When the ligand transfer F* + B(CH3)3 → CH3* + BF(CH3)2, which hands CH3 to a top Zr atom (originally bonded to 6 F) on β-ZrF4 (100) surface (1.54 nm² supercell) is calculated with r²SCAN+rVV10, the C-Zr distance at the transition state (a bond that the reaction forms) is 2.28 Å, the B-F distance at the transition state (a bond that the reaction forms) is 1.47 Å, the B-C distance at the transition state (a bond that the reaction breaks) is 2.28 Å, the F-Zr distance at the transition state (a bond that the reaction breaks) is 2.15 Å and the lower bound on the transition state's imaginary frequency is 174 cm-1.